Q: What does rev-vdW-DF2 give for the band of the O-H stretch of OH bonded to Si (one mode per cell) at the reacting site before the step Hf-O-H* + HfCl4 → Hf-O-HfCl3* + HCl (earlier: HfCl4 binds at O-H and loses Cl as HCl, then H2O replaces the grafted group's Cl with OH, releasing HCl (three times)) on α-cristobalite SiO2(101) with 4.9 single silanols per nm² (1.6 nm² cell) (remark: not checked against measurements)?
A: The infrared intensity (per cell, field normal to the surface) is 6.3 km/mol.

Q: What does r²SCAN+rVV10 give for the band of the Si-H stretch of SiH bonded to three Si (one mode per cell) at the reacting site after the step H2O(g) → OH* + H* (at the two atoms of one dimer (bare Si and bare Ge)) on Si(001)-2×1 with adsorbed H on all spectator sites (2.4 nm² per periodic cell) (remark: not checked against measurements; the product may have lower forms)?
A: The infrared intensity (per cell, field normal to the surface) is 22 km/mol.